DFT results

HSE06 on r²SCAN geometries run on amorphous gallium-zinc oxide (1:5 Ga:Zn), Zn atom (bonded to 4 O; 3.26 Å from the defect) at an O vacancy holding one H (charge -1; as H on metal; the missing O was bonded to 1 Ga and 3 Zn; nearest metals Ga at 1.7 Å, Zn at 1.8 Å, Zn at 2.3 Å, Zn at 2.6 Å and Zn at 3.1 Å) (remark: such values missed their lab check; a learned potential made the glass; it may ionize in a larger cell; metals trap two of the electrons, and in HSE06 such forms are almost never as stable as charge +1) finished: ⁶⁷Zn NMR quadrupolar coupling parameter C_Q = 20.4 MHz
HSE06 on r²SCAN geometries run on amorphous gallium-zinc oxide (1:2 Ga:Zn), Zn atom (bonded to 4 O; 3.21 Å from the defect) at an O vacancy (charge 0; the missing O was bonded to 1 Ga and 3 Zn; nearest metals Zn at 1.7 Å, Zn at 1.8 Å, Zn at 1.9 Å, Ga at 3.0 Å and Zn at 3.2 Å) (remark: such values missed their lab check; a learned potential made the glass; includes a lasting rearrangement of the glass) finished: ⁶⁷Zn NMR quadrupolar coupling parameter C_Q = -33.6 MHz